Within r²SCAN+U, LiNi2FeO4 in P2/m is found to have a theoretical density of 5.65 g/cm³ and a ΔE vs. competing phases of 30 meV per atom.
Within DFT (r2SCAN), CsFe(CO3)2 in R-3 is found to have a theoretical density of 3.65 g/cm³ and a cohesive energy of the solid of 5.42 eV/atom.
Within r²SCAN+rVV10, altaite (lead telluride) is found to have a theoretical density of 8.13 g/cm³, a ΔE vs. competing phases of -282 meV per atom and a cohesive energy of the solid of 3.29 eV/atom. In the lab, PbTe (Fm-3m) shows a density of 8.16 g/cm³ (300 K) and a cohesive energy of 465 kJ/mol, or 2.41 eV per atom (heats of formation).
Within DFT (r2SCAN), Dy3MgBi4 in No. 160 is found to have a theoretical density of 9.14 g/cm³, a ΔE vs. competing phases of 47 meV per atom and a DOS at E_F of 0.18 per eV per atom.
Within r²SCAN+U, Na2MnCl6 in P21/c is found to have a theoretical density of 2.53 g/cm³ and a ΔE vs. competing phases of -5 meV per atom.
Within DFT (r2SCAN), KZn4Sb3O12 in No. 146 is found to have a theoretical density of 5.69 g/cm³, a ΔE vs. competing phases of -18 meV per atom and a cohesive energy of the solid of 4.10 eV/atom.
Within vdW-DF-cx, Ba2ThN2 in No. 164 is found to have a theoretical density of 7.00 g/cm³, a ΔE vs. competing phases of 31 meV per atom and a DOS at E_F of 0.65 per eV per atom.
Li2WO4-IV in C2/c was studied in DFT (r2SCAN), where its theoretical density equals 6.19 g/cm³, its ΔE vs. competing phases equals 26 meV per atom and its cohesive energy of the solid equals 5.61 eV/atom.
Within r²SCAN+D4, PtIBr in No. 148 is found to have a theoretical density of 7.26 g/cm³ and a ΔE vs. competing phases of 32 meV per atom.
Within r²SCAN+U, Mn3Fe2O2F8 in No. 136 is found to have a theoretical density of 4.20 g/cm³ and a ΔE vs. competing phases of 30 meV per atom.
CuInTe2 in I-42d was studied in DFT (r2SCAN), where its theoretical density equals 5.94 g/cm³, its ΔE vs. competing phases equals -43 meV per atom and its cohesive energy of the solid equals 3.07 eV/atom. In experiments on CuInTe2 (I-42d), the density is 6.1 g/cm³ (chalcopyrite) and the cohesive energy is 2.78 eV per atom (heat of atomization).
BaFe2OSe2 in No. 59 was studied in r²SCAN+rVV10, where its theoretical density equals 5.26 g/cm³, its ΔE vs. competing phases equals 35 meV per atom and its cohesive energy of the solid equals 4.78 eV/atom.